CoPtBr6 (space group R-3, rhombohedral) by HSE06 → mean atomic volume 25.7 A^3/atom
SrPbMgO2ICl (space group Cm, monoclinic), in the unit cell of SrPbCdO2ICl by HISS+SOC → theoretical lowest direct bandgap 4.045 eV
BaZnOTe (space group P3m1, trigonal) by LDA → theoretical energy gap 1.94 eV
CaAgGa2Si (space group Imm2, orthorhombic) by PET-OMat-S (machine-learned potential) → bulk modulus K 60 GPa
Fr2AsOCl4F (space group I4mm), -2.4% uniaxial strain along [001], other dimensions held by HSE06 → ⟨d_NN⟩ 2.414 angstrom, smallest first-neighbour distance of oxygen 1.649 angstrom, first-shell O bond distance (max.) 1.649 angstrom
In3NAs2 (space group P3m1), +2% biaxial strain in the (10-10) plane by optB88-vdW → electronic DOS in a window of about ±0.2 eV centered on the Fermi energy 0.141 states/eV per atom
MgSnBr6 (space group R-3, rhombohedral), +1.5% (0001) biaxial strain by HSE06 → mean atomic volume 29.8 A^3/atom
Ti3Mo2Pt (space group P4/mmm, tetragonal), external pressure of 6 GPa by r2SCAN → electronic DOS in a window of about ±0.2 eV centered on the Fermi energy 0.939 states/eV per atom
orthorhombic bismuth metasilicate (space group Cmc2_1, orthorhombic) by LDA (remark: doubtful: it includes the strain energy of another functional's geometry) → heat of formation -2.19 eV/atom
TaPtAl (space group I4mm, tetragonal) by RPA@r2SCAN → heat of formation -0.70 eV/atom
BaMn2BiAs (space group I4mm, tetragonal) by r2SCAN (remark: not the ground state; doubtful: it relaxed to a cell whose proportions differ from the given one's by over 8%) → mean atomic volume 27.1 A^3/atom
α′-Ag3In, +1% uniaxial deformation along [111], cell otherwise fixed by BEEF-vdW (remark: without LO-TO splitting) → highest Γ-point phonon frequency 131 1/cm
SrPtMg2Si (space group I4mm) by optB88-vdW → mean atomic volume 22.2 A^3/atom
IrSnTe (space group P2_1/c, monoclinic) by HSE06 → theoretical lowest direct bandgap 0.888 eV
La3AlO (space group Pm-3m, cubic) by optB88-vdW → electronic DOS in a window of about ±0.2 eV centered on the Fermi energy 0.524 states/eV per atom
LiCuIn2Se4 (space group I-42m, tetragonal) by PBEsol → VRH shear modulus G 18.12 GPa, Hill Young's modulus E_H 48.15 GPa, C11 62.80 GPa, C12 40.78 GPa, C13 38.94 GPa, C33 58.14 GPa